H-covered diamond(111), neutral Ge atom on C's site, 0.88 nm² cell / r2SCAN+rVV10 (remark: this method missed its lab check) / segregation energy from the eighth atomic layer to the top atomic layer (negative if favourable): -2.70 eV / segregation energy from the eighth atomic layer to the second atomic layer (negative if favourable): -1.89 eV / segregation energy from the eighth atomic layer to the third atomic layer (negative if favourable): -0.74 eV / segregation energy from the eighth atomic layer to the fourth atomic layer (negative if favourable): -0.15 eV